Calculations on the aqueous oxidation of the Si-H bond of Si(OSiH3)(SiH3)2-H (a cluster model of silicon's native oxide) by peracetic acid (1 M etchant, +3 explicit H2O, multi-step oxidation) with ωB97M-V/SMD//B3LYP-D4 (remark: this method missed its lab check; the change with temperature is unreliable) yield a Gibbs free energy of activation ΔG‡ at 80 °C for the greatest climb from the reactants or any previously reached minimum of 117.0 kJ/mol and a log10 of the per-bond transition state theory rate in s⁻¹ at 80 °C in 1 M etchant of -4.4.

With r²SCAN, we obtain for the (111) surface of nickel monoaluminide (space group Pm-3m) (16.5 Å thick slab, stepped cut, 4.05 × 7.01 Å surface cell, topmost Ni atom) a partial charge from Bader analysis of -1.36 e and a shortest Ni-Al interatomic distance of 2.247 angstrom.

Calculations on an isolated pair of neutral P and Ti atoms (lowest electronic state found, spin-unrestricted) with scalar-relativistic PBE0 (remark: unlike r2SCAN's) yield a N_α − N_β at R = 1.5 Å of 1.

With GGA-PBEsol, we obtain for polar orthorhombic (Pca21) Hf0.5Zr0.5O2 with Ti on 12.5% of the cation sites (σ = 0, Hf14Zr14Ti4O64 SQS (one configuration), monodomain, direction 1 = longest axis, direction 3 = +P defined from the fluorite structure) (remark: not checked against measurements; functionals disagree widely) a thin-film piezoelectric coefficient d33,f along c, substrate-clamped of -5.93 pm/V.

Calculations on a C atom (bonded to 3 H and N; one of 2 alike) of intact adsorbed HNMe2 on amorphous Al2O3 surface at a coverage of 7.2 F atoms per nm² (adsorbate coverage of 0.90 per nm²) with PBEsol ΔSCF on r2SCAN+rVV10 geometries (remark: not checked against measurements; one small patch, and a learned potential made the glass; the surface is metastable, as it has a lower form) yield a core-level C 1s binding-energy shift (relative to C bonded to 3 H and N in gaseous HNMe2) of 0.97 eV.

Calculations on the removal of one chlorine atom from an isolated Mg(SiH3)Cl molecule to leave Mg(SiH3) with ωB97M-V//ωB97X-D3(BJ) (remark: not checked against measurements) yield a bond dissociation energy D_0 of 4.90 eV.

With rev-vdW-DF2//r2SCAN+rVV10, we obtain for RuO4 adsorbed on amorphous Ta2O5 film surface with an areal OH density of 4.7/nm² (surface cell area 1.27 nm²) (remark: not checked against measurements; one patch of a glass that a learned potential made; the slab has a lower form) a ΔE_ads for the molecularly adsorbed state (negative = stable) of -0.52 eV.

With r2SCAN ΔSCF on r2SCAN+rVV10 geometries, we obtain for a Si atom (in a molecule with no bond to the surface; bonded to O and 3 C) of intact adsorbed SiMe3(OEt) on α-cristobalite SiO2(101) with 4.9 single silanols per nm² (coverage 0.61 per nm²) (remark: not checked against measurements) a core-level Si 2p3/2 binding-energy shift (relative to Si bonded to O and 3 C in gaseous SiMe3(OEt)) of 0.17 eV, an initial-state part of the Si 2p3/2 shift (relative to Si bonded to O and 3 C in gaseous SiMe3(OEt)) of 0.77 eV and a final-state (screening) part of the Si 2p3/2 shift (relative to Si bonded to O and 3 C in gaseous SiMe3(OEt)) of -0.60 eV.